Computed values

compound	system	method	remark	ΔEB(O 1s, initial state) with respect to the pristine-film O average [eV]	O 1s binding energy shift without final-state effects, relative to the same atom in the absence of the defect [eV]
low-density amorphous structure of InGaZnO₄ at 5.53 grams per cubic centimetre	O atom (bonded to 2 Ga and 1 Zn; 3.45 Å from the defect) at an O vacancy (charge +2; the missing O was bonded to 2 In and 1 Ga; nearest metals In at 2.4 Å, In at 2.5 Å, Ga at 2.9 Å, Ga at 3.0 Å and Zn at 3.1 Å)	DFT-r2SCAN	not checked against measurements; a learned potential made the glass; without the cell's charged background, about 0.2 eV higher per unit of positive charge; with the core hole its sign may differ	-0.27	0.22